Computed values

[DFT (r2SCAN)] orthorhombic Zr4GaC2 (Cmcm, orthorhombic): percent change of axes for 1 percent of volume (a) = 0.30, percent change of axes for 1 percent of volume (b) = 0.32, percent change of axes for 1 percent of volume (c) = 0.37
[DFT (r2SCAN)] tetragonal La2MgO4 (I4/mmm, tetragonal): percent change of axes for 1 percent of volume (a) = 0.38, percent change of axes for 1 percent of volume (c) = 0.24
[r²SCAN+rVV10] rhombohedral Bi3Se4 (R-3m, rhombohedral): percent change of axes for 1 percent of volume (a) = 0.08, percent change of axes for 1 percent of volume (c) = 0.83
[DFT (r2SCAN)] tetragonal CoPdP (P4/nmm, tetragonal): percent change of axes for 1 percent of volume (a) = 0.39, percent change of axes for 1 percent of volume (c) = 0.23
[DFT (r2SCAN)] tetragonal Cd4BeS5 (I-4, tetragonal): percent change of axes for 1 percent of volume (a) = 0.35, percent change of axes for 1 percent of volume (c) = 0.30
[DFT (r2SCAN)] Zr5Te4 (I4/m): percent change of axes for 1 percent of volume (a) = 0.34, percent change of axes for 1 percent of volume (c) = 0.33
[DFT (r2SCAN)] orthorhombic Ca2ZnO3 (Cmc2_1, orthorhombic): percent change of axes for 1 percent of volume (a) = 0.32, percent change of axes for 1 percent of volume (b) = 0.19, percent change of axes for 1 percent of volume (c) = 0.49
[DFT (r2SCAN)] orthorhombic ScRhSi2 (Pnma, orthorhombic): percent change of axes for 1 percent of volume (a) = 0.33, percent change of axes for 1 percent of volume (b) = 0.35, percent change of axes for 1 percent of volume (c) = 0.32
[DFT (r2SCAN)] rhombohedral Sc3AlO6 (R-3, rhombohedral): percent change of axes for 1 percent of volume (a) = 0.30, percent change of axes for 1 percent of volume (c) = 0.40
[r²SCAN+rVV10] monoclinic In2Se2S (C2/m, monoclinic): percent change of axes for 1 percent of volume (a) = 0.67, percent change of axes for 1 percent of volume (b) = 0.11, percent change of axes for 1 percent of volume (c) = 0.23
[r²SCAN+rVV10] ikunolite (Bi4S3) (R-3m): percent change of axes for 1 percent of volume (a) = 0.03, percent change of axes for 1 percent of volume (c) = 0.94
[DFT (r2SCAN)] anti-rutile Ti2N: percent change of axes for 1 percent of volume (a) = 0.35, percent change of axes for 1 percent of volume (c) = 0.30
[DFT (r2SCAN)] ScFeGe (P-62m): percent change of axes for 1 percent of volume (a) = 0.35, percent change of axes for 1 percent of volume (c) = 0.29
[DFT (r2SCAN)] trigonal LaAlSi2 (P-3m1, trigonal): percent change of axes for 1 percent of volume (a) = 0.32, percent change of axes for 1 percent of volume (c) = 0.36
[DFT (r2SCAN)] tetragonal Ba3TiO5 (I4/mcm, tetragonal): percent change of axes for 1 percent of volume (a) = 0.40, percent change of axes for 1 percent of volume (c) = 0.19
[DFT (r2SCAN)] tetragonal GeSiO4 (I-4, tetragonal): percent change of axes for 1 percent of volume (a) = 0.45, percent change of axes for 1 percent of volume (c) = 0.10
[r²SCAN+rVV10] hexagonal CaAs (P-62m, hexagonal): percent change of axes for 1 percent of volume (a) = 0.33, percent change of axes for 1 percent of volume (c) = 0.35
[DFT (r2SCAN)] tetragonal ZrVGe (I4/mmm, tetragonal): percent change of axes for 1 percent of volume (a) = 0.37, percent change of axes for 1 percent of volume (c) = 0.26
[DFT (r2SCAN)] HfMn2 (P63/mmc): percent change of axes for 1 percent of volume (a) = 0.33, percent change of axes for 1 percent of volume (c) = 0.33
[DFT (r2SCAN)] Dion–Jacobson layered perovskite CsBa2Nb3O10: percent change of axes for 1 percent of volume (a) = 0.11, percent change of axes for 1 percent of volume (c) = 0.77
[DFT (r2SCAN)] La3BiO4Se3 (Amm2): percent change of axes for 1 percent of volume (a) = 0.36, percent change of axes for 1 percent of volume (b) = 0.22, percent change of axes for 1 percent of volume (c) = 0.42
[DFT (r2SCAN)] tetragonal BeCdSn2P4 (I-4, tetragonal): percent change of axes for 1 percent of volume (a) = 0.35, percent change of axes for 1 percent of volume (c) = 0.30
[DFT (r2SCAN)] monoclinic HfTi5N5 (C2/m, monoclinic): percent change of axes for 1 percent of volume (a) = 0.36, percent change of axes for 1 percent of volume (b) = 0.28, percent change of axes for 1 percent of volume (c) = 0.36
[DFT (r2SCAN)] tetragonal YPd2Ge2 (I4/mmm, tetragonal): percent change of axes for 1 percent of volume (a) = 0.41, percent change of axes for 1 percent of volume (c) = 0.18
[DFT (r2SCAN)] hexagonal Laves phase CaMg2: percent change of axes for 1 percent of volume (a) = 0.33, percent change of axes for 1 percent of volume (c) = 0.33
[DFT (r2SCAN)] rhombohedral Sr6ScAl(BO3)6 (R-3, rhombohedral): percent change of axes for 1 percent of volume (a) = 0.40, percent change of axes for 1 percent of volume (c) = 0.20
[DFT (r2SCAN)] Ca3Ga2N4 (C2/c): percent change of axes for 1 percent of volume (a) = 0.29, percent change of axes for 1 percent of volume (b) = 0.31, percent change of axes for 1 percent of volume (c) = 0.41
[r²SCAN+U] ZnVO3 (Cmcm): percent change of axes for 1 percent of volume (a) = 0.39, percent change of axes for 1 percent of volume (b) = 0.26, percent change of axes for 1 percent of volume (c) = 0.35
[r²SCAN+rVV10] trigonal InGeSe3 (P-31m, trigonal): percent change of axes for 1 percent of volume (a) = 0.13, percent change of axes for 1 percent of volume (c) = 0.74
[DFT (r2SCAN)] tetragonal YCr2Si2 (I4/mmm, tetragonal): percent change of axes for 1 percent of volume (a) = 0.37, percent change of axes for 1 percent of volume (c) = 0.27
[DFT (r2SCAN)] triclinic Lu4Zr3O12 (P-1, triclinic): percent change of axes for 1 percent of volume (a) = 0.24, percent change of axes for 1 percent of volume (b) = 0.26, percent change of axes for 1 percent of volume (c) = 0.50
[DFT (r2SCAN)] MgIn2SnO6 (R3): percent change of axes for 1 percent of volume (a) = 0.27, percent change of axes for 1 percent of volume (c) = 0.46